DFT results

* Ta2Se3 in P21/m, (110) surface, 11.9 Å film: PBEsol average DOS within approximately ±0.2 eV of the Fermi level 0.340 states/eV per atom
* BaCaPt in P4/nmm, (101) surface, 12.2 Å film: r2SCAN (remark: doubtful) average DOS within approximately ±0.2 eV of the Fermi level 0.466 states/eV per atom
* HfCuSi$_{2}$, (100) thin film, ca. 7 Å thick, outermost copper exchanged for gold: HSE06 average DOS within approximately ±0.2 eV of the Fermi level 0.374 states/eV per atom
* Mg$_{4}$NiCu (101) surface in #124, film thickness 4.0 Å: r2SCAN+rVV10 (remark: doubtful) average DOS within approximately ±0.2 eV of the Fermi level 0.508 states/eV per atom
* CoPt$_{4}$Pd in #123: WC average DOS within approximately ±0.2 eV of the Fermi level 1.462 states/eV per atom, spin polarization around the Fermi energy -11.47 %, maximum atom-resolved spin moment 2.010 μ_B
* ScPd$_{2}$In$_{2}$ in #164: HSE06 average DOS within approximately ±0.2 eV of the Fermi level 0.298 states/eV per atom
* YCu$_{4}$ (001) surface in #139, film thickness 8.9 Å: r2SCAN average DOS within approximately ±0.2 eV of the Fermi level 0.547 states/eV per atom
* CoPd$_{2}$ (001) surface in #71, film thickness 16.2 Å: PBEsol+SOC average DOS within approximately ±0.2 eV of the Fermi level 1.098 states/eV per atom, maximum atom-resolved spin moment 2.058 μ_B, largest absolute orbital contribution to an atom's magnetic moment 0.091 μ_B
* Pd$_{4}$AgSn, (100) thin film, ca. 8 Å thick, in the ordered crystal's own setting, outermost Pd sites occupied by Au: HSE06 (remark: doubtful) average DOS within approximately ±0.2 eV of the Fermi level 0.270 states/eV per atom
* Hf$_{2}$Co$_{2}$Zn, (010) thin film, ca. 10 Å thick, in the ordered crystal's own setting, outermost Co sites occupied by Fe: HSE06 average DOS within approximately ±0.2 eV of the Fermi level 0.400 states/eV per atom, spin polarization around the Fermi energy 23.69 %, maximum atom-resolved spin moment 2.902 μ_B
* Sr$_{2}$PdZn (11$\bar{2}$0) surface in #160, film thickness 4.4 Å: PBEsol average DOS within approximately ±0.2 eV of the Fermi level 0.408 states/eV per atom
* TaPd$_{2}$ (001) surface in #139, film thickness 4.2 Å: PBEsol average DOS within approximately ±0.2 eV of the Fermi level 1.373 states/eV per atom
* half-Heusler TmNiSb: HISS average DOS within approximately ±0.2 eV of the Fermi level 2.724 states/eV per atom, spin polarization around the Fermi energy -97.28 %, maximum atom-resolved spin moment 1.803 μ_B
* TiCoNi$_{4}$Al$_{4}$ in #8: r2SCAN average DOS within approximately ±0.2 eV of the Fermi level 0.456 states/eV per atom
* Pt2NiAg in R-3m, (11-20) surface, 4.1 Å film: PBEsol average DOS within approximately ±0.2 eV of the Fermi level 1.218 states/eV per atom, spin polarization around the Fermi energy -64.04 %, maximum atom-resolved spin moment 0.943 μ_B
* MgRuCoGe in #216: optB86b-vdW average DOS within approximately ±0.2 eV of the Fermi level 0.557 states/eV per atom, average band velocity magnitude at E$_{F}$ 4.411 10⁵ m/s
* La$_{3}$Pd$_{2}$Au$_{3}$ (110) surface in #63, film thickness 7.7 Å: r2SCAN+SOC average DOS within approximately ±0.2 eV of the Fermi level 0.614 states/eV per atom
* PdNiP (100) surface in #129, film thickness 10.7 Å: HSE06 average DOS within approximately ±0.2 eV of the Fermi level 0.209 states/eV per atom
* CoNi$_{2}$Zn (110) surface in #123, film thickness 7.1 Å: PBEsol average DOS within approximately ±0.2 eV of the Fermi level 0.976 states/eV per atom, spin polarization around the Fermi energy -59.36 %, maximum atom-resolved spin moment 1.856 μ_B
* Sc4FeBi in C2/c, (001) surface, 10.3 Å film: mBEEF average DOS within approximately ±0.2 eV of the Fermi level 0.921 states/eV per atom
* In$_{2}$Sn$_{7}$ (0001) surface in #162, film thickness 8.6 Å: vdW-DF-cx average DOS within approximately ±0.2 eV of the Fermi level 0.477 states/eV per atom
* Ga2Sn2Bi in P4/mbm, (100) surface, 8.5 Å film: r2SCAN+SOC (remark: doubtful) average DOS within approximately ±0.2 eV of the Fermi level 0.410 states/eV per atom
* Ag3Te2 in P-421m, (001) surface, 5.1 Å film: r2SCAN+SOC average DOS within approximately ±0.2 eV of the Fermi level 0.943 states/eV per atom
* MoIr$_{3}$Al$_{2}$ (110) surface in #123, film thickness 12.2 Å: PBEsol average DOS within approximately ±0.2 eV of the Fermi level 0.532 states/eV per atom
* Co$_{3}$Pt$_{4}$Ni$_{2}$, (100) thin film, ca. 8 Å thick, in the ordered crystal's own setting, outermost Pt sites occupied by Al: r2SCAN average DOS within approximately ±0.2 eV of the Fermi level 0.676 states/eV per atom, spin polarization around the Fermi energy -47.36 %, maximum atom-resolved spin moment 2.159 μ_B
* Ti$_{2}$Pt$_{3}$ (010) surface in #63, film thickness 7.1 Å: rev-vdW-DF2 average DOS within approximately ±0.2 eV of the Fermi level 0.656 states/eV per atom
* Ti$_{4}$RuPd (101) surface in #123, film thickness 5.8 Å: WC average DOS within approximately ±0.2 eV of the Fermi level 1.162 states/eV per atom
* CaCd$_{2}$ (10$\bar{1}$0) surface in #194, film thickness 10.3 Å: r2SCAN+SOC average DOS within approximately ±0.2 eV of the Fermi level 0.591 states/eV per atom
* ZrPdAg (11$\bar{2}$0) surface in #194, film thickness 9.4 Å: rev-vdW-DF2 average DOS within approximately ±0.2 eV of the Fermi level 0.901 states/eV per atom
* MgZr$_{3}$N$_{4}$ (100) surface in #139, film thickness 11.3 Å: HISS average DOS within approximately ±0.2 eV of the Fermi level 0.215 states/eV per atom
* CoSn$_{2}$ (101) surface in #140, film thickness 6.1 Å: r2SCAN+rVV10 average DOS within approximately ±0.2 eV of the Fermi level 0.647 states/eV per atom
* Ag8Sb in I4/mmm, (100) surface, 4.3 Å film: HSE06 average DOS within approximately ±0.2 eV of the Fermi level 0.369 states/eV per atom